With DFT-PBEsol, we obtain for monoclinic AgKIn2O2 (silver potassium indium oxide) (Cm) a density of states within about 0.2 eV of the Fermi energy of 0.274 states/eV per atom. Calculations on tetragonal intermetallic ScIr2Co (P4/mmm) with PBEsol+SOC yield a density of states within about 0.2 eV of the Fermi energy of 1.187 states/eV per atom, a highest spin magnetic moment among all atomic sites of 0.547 μB and a max. abs. orbital moment on a single atom of 0.061 μB. Calculations on TiNiAl6 (C2/m) (at 2.5 GPa) with DFT-r2SCAN yield a density of states within about 0.2 eV of the Fermi energy of 0.371 states/eV per atom. Calculations on monoclinic ordered In1.5Ga0.5NSb (Pm) with DFT-r2SCAN yield a density of states within about 0.2 eV of the Fermi energy of 0.214 states/eV per atom. With DFT-r2SCAN, we obtain for YRu3Si2 (P6/mmm) (+2% biaxial strain in the (10-10) plane) a density of states within about 0.2 eV of the Fermi energy of 0.903 states/eV per atom and a mean in-plane stress σ∥ (positive = tensile) of 6.203 GPa. With MN15-L, we obtain for Ag5Li3 (P4/mmm) (at 6 GPa) (remark: doubtful: the run may have ended in a false, metastable or unconverged electronic or spin state) a density of states within about 0.2 eV of the Fermi energy of 0.316 states/eV per atom. Calculations on orthorhombic intermetallic Sc2TaCo (Imm2) with DFT-HSE06 yield a density of states within about 0.2 eV of the Fermi energy of 0.453 states/eV per atom, a Fermi-surface average of vF of 4.535 10⁵ m/s, a Voigt–Reuss–Hill shear modulus of 67.74 GPa, a Hill-averaged Young's modulus of 168.3 GPa, a Poisson's ratio (Voigt–Reuss–Hill average) of 0.243 and a polycrystalline longitudinal elastic wave velocity vl of 5.140 km/s. With MGGAC, we obtain for Ag9Pt (Pmmm) (remark: doubtful: the k-mesh, or the interpolation on it, may be too coarse) a density of states within about 0.2 eV of the Fermi energy of 0.295 states/eV per atom. Calculations on tetragonal intermetallic TiIrRhIn (I-4m2) with DFT-r2SCAN yield a density of states within about 0.2 eV of the Fermi energy of 0.285 states/eV per atom and a Fermi-surface average of vF of 6.565 10⁵ m/s. With DFT-HSE06, we obtain for Cd4Pd2GaAl (P-6m2) (-1.2% biaxial strain in the (0001) plane) a density of states within about 0.2 eV of the Fermi energy of 0.176 states/eV per atom. With DFT-r2SCAN, we obtain for tetragonal ordered Cd0.5Hg0.5Se (P4/mmm) a density of states within about 0.2 eV of the Fermi energy of 0.305 states/eV per atom, a Fermi-surface average of vF of 5.415 10⁵ m/s, a Voigt–Reuss–Hill shear modulus of 25.12 GPa, a Hill-averaged Young's modulus of 67.15 GPa, an elastic stiffness constant C11 of 102.6 GPa and an elastic stiffness constant C12 of 51.05 GPa. With DFT-r2SCAN, we obtain for tetragonal AgMnSi (silver manganese silicide) (P4/nmm) a density of states within about 0.2 eV of the Fermi energy of 0.382 states/eV per atom, a spin polarisation in the vicinity of the Fermi level of -20.97 % and a highest spin magnetic moment among all atomic sites of 2.578 μB. Calculations on tetragonal intermetallic Y2W (I4/mmm) (at p = 8 GPa) with TM yield a density of states within about 0.2 eV of the Fermi energy of 1.407 states/eV per atom and a Fermi-surface average of vF of 3.271 10⁵ m/s. Calculations on monoclinic SbP5 (Cm) (biaxially strained by -4.5% in the (001) plane, cell otherwise fixed) with r²SCAN+D3(BJ) yield a density of states within about 0.2 eV of the Fermi energy of 0.190 states/eV per atom, an E_strain of 39.13 meV/atom and a mean in-plane stress σ∥ (positive = tensile) of -7.205 GPa. With optPBE-vdW, we obtain for orthorhombic intermetallic Fe7Ni (Pmmm) (under biaxial strain of -2.25% in the (001) plane) a density of states within about 0.2 eV of the Fermi energy of 1.104 states/eV per atom, a spin polarisation in the vicinity of the Fermi level of -18.23 % and a highest spin magnetic moment among all atomic sites of 2.609 μB. With DFT-PBEsol, we obtain for orthorhombic intermetallic Nb5Cr (Cmmm) (under biaxial strain of +1% in the (001) plane) a density of states within about 0.2 eV of the Fermi energy of 1.283 states/eV per atom, an E_strain of 2.334 meV/atom and a mean in-plane stress σ∥ (positive = tensile) of 2.553 GPa. With DFT-r2SCAN, we obtain for NbAuGa (P63/mmc) a density of states within about 0.2 eV of the Fermi energy of 0.580 states/eV per atom, a Voigt–Reuss–Hill shear modulus of 69.92 GPa, a Hill-averaged Young's modulus of 184.7 GPa, an elastic stiffness constant C11 of 283.0 GPa, an elastic stiffness constant C12 of 157.7 GPa and an elastic stiffness constant C13 of 108.0 GPa. With DFT-PBEsol, we obtain for KLiIrCl6 (P312) a density of states within about 0.2 eV of the Fermi energy of 0.759 states/eV per atom, a spin polarisation in the vicinity of the Fermi level of -69.84 % and a highest spin magnetic moment among all atomic sites of 0.548 μB. Calculations on Ti4AuAsO2 (P-6m2) with DFT-PBEsol yield a density of states within about 0.2 eV of the Fermi energy of 0.463 states/eV per atom. Calculations on W4IrPt3 (Fmm2) (+1.6% uniaxial strain along [010], other dimensions held) with DFT-PBEsol yield a density of states within about 0.2 eV of the Fermi energy of 0.582 states/eV per atom, an E_strain of 7.738 meV/atom and a uniaxial normal stress (compression negative) of 10.09 GPa. Calculations on trigonal TiCo2NiSi5 (titanium cobalt nickel silicide) (P3m1) (+1.6% axial strain along [11-20] at fixed cross-section) with DFT-PBEsol yield a density of states within about 0.2 eV of the Fermi energy of 0.418 states/eV per atom, an E_strain of 2.807 meV/atom and a uniaxial normal stress (compression negative) of 4.405 GPa. With DFT (LDA), we obtain for hexagonal intermetallic NiAuPd3In (P-6m2) (remark: doubtful: the average over energy may be far from the value at the Fermi level itself, and can even change the other way) a density of states within about 0.2 eV of the Fermi energy of 0.516 states/eV per atom. Calculations on tetragonal La3SnN2 (lanthanum tin nitride) (I4/mmm) (cell parameters taken from La3SnO2) with HSE12 yield a density of states within about 0.2 eV of the Fermi energy of 0.295 states/eV per atom. With MS2, we obtain for monoclinic ordered Sn0.5Si0.5Sb0.25P0.25As0.5 (C2) a density of states within about 0.2 eV of the Fermi energy of 0.163 states/eV per atom. Calculations on tetragonal ordered In0.75Ga0.25As (I4/mmm) (at p = 1.5 GPa) with MN15-L yield a density of states within about 0.2 eV of the Fermi energy of 0.535 states/eV per atom. With WC, we obtain for Mg2Hg2S3Se (R-3m) a density of states within about 0.2 eV of the Fermi energy of 0.223 states/eV per atom. With DFT-r2SCAN, we obtain for tetragonal SrZnO2 (strontium zinc oxide) (P4/mmm) a density of states within about 0.2 eV of the Fermi energy of 0.056 states/eV per atom. Calculations on trigonal TiSnS2Te2 (P-3m1) with DFT (LDA) (remark: doubtful: it relaxed to a cell whose proportions differ from the given one's by over 8%) yield a density of states within about 0.2 eV of the Fermi energy of 0.534 states/eV per atom. With DFT (LDA), we obtain for tetragonal intermetallic Sc4CoCu3 (P4/mmm) (under biaxial strain of -3.6% in the (001) plane) a density of states within about 0.2 eV of the Fermi energy of 0.771 states/eV per atom, a spin polarisation in the vicinity of the Fermi level of 1.36 % and a mean in-plane stress σ∥ (positive = tensile) of -4.907 GPa. With DFT-r2SCAN, we obtain for Fe2Co4Si3Ge (Pmm2) (+2% uniaxial strain along [001], other dimensions held) a density of states within about 0.2 eV of the Fermi energy of 0.599 states/eV per atom, a spin polarisation in the vicinity of the Fermi level of -28.60 % and a highest spin magnetic moment among all atomic sites of 2.595 μB. Calculations on HfAlGe (Cmcm) (+1.5% biaxial strain in the (001) plane) with DFT-r2SCAN yield a density of states within about 0.2 eV of the Fermi energy of 0.390 states/eV per atom, an E_strain of 3.776 meV/atom and a mean in-plane stress σ∥ (positive = tensile) of 2.368 GPa. With rVV10, we obtain for cubic Pu4BiAs3 (plutonium bismuth arsenide) (Pm-3m) a density of states within about 0.2 eV of the Fermi energy of 2.513 states/eV per atom, a spin polarisation in the vicinity of the Fermi level of 99.12 % and a highest spin magnetic moment among all atomic sites of 4.842 μB.